YFe<sub>4</sub>Ga [F-43m]
functional: r2SCAN
states at the Fermi level: 0.67 per eV per atom

Ru<sub>2</sub>GeSb [Pmc2<sub>1</sub>]
functional: r2SCAN
states at the Fermi level: 0.29 per eV per atom

Sr<sub>2</sub>CoO<sub>4</sub> [Pmmn]
functional: r²SCAN+U
states at the Fermi level: 0.047 per eV per atom

BaCa<sub>2</sub>Ag [Immm]
functional: r2SCAN
states at the Fermi level: 0.92 per eV per atom